Compound; Space group; Functional; Remark; Energy of mixing from TaRu and NbRu in the P4/mmm structure [meV/atom]
tetragonal ordered Ta0.25Nb0.75Ru; #139; optB88-vdW; doubtful: it includes the strain energy of another functional's geometry; 0.164